First-principles data

1. RhSbS3 (space group P2_1/m), two-dimensional crystal, 1 monolayer: HSE06+D3(BJ) computed energy band gap 1.08 eV
2. CoPSe (space group Pbca), (0 0 1) face, film thickness 11.1 Å: HSE12 computed energy band gap 1.47 eV
3. Ba4Zn4P2BiSbO2 (space group P1): hybrid DFT (HSE06) computed energy band gap 0.93 eV
4. NbW2Mo4 (space group I4mm), (1 0 0) face, film thickness 6.3 Å: DFT (r2SCAN) computed energy band gap 0.00 eV
5. NaLiZnSe2 (space group C2/m), (0 0 1) face, film thickness 7.9 Å: HISS computed energy band gap 3.13 eV
6. CrAlSe3 (space group P21/m): TASK computed energy band gap 0.83 eV
7. TaCo4Ga3 (space group I4/mmm), (1 0 0) face, film thickness 8.2 Å: hybrid DFT (HSE06) computed energy band gap 0.00 eV
8. Mn2AlCoC4 (space group C2): hybrid DFT (HSE06) computed energy band gap 0.00 eV
9. Y2Al3Si2 (space group C2/m), (1 0 0) face, film thickness 9.9 Å: hybrid DFT (HSE06) computed energy band gap 0.00 eV
10. CaScNi2Al4 (space group Amm2), (0 1 0) face, film thickness 4.0 Å: HISS computed energy band gap 0.00 eV
11. K3F2Br (space group Immm), (1 0 0) face, film thickness 10.7 Å: HSEsol computed energy band gap 4.61 eV
12. PbBiO2F (space group P2_1/m), (1 0 0) face, film thickness 12.3 Å: HISS computed energy band gap 4.18 eV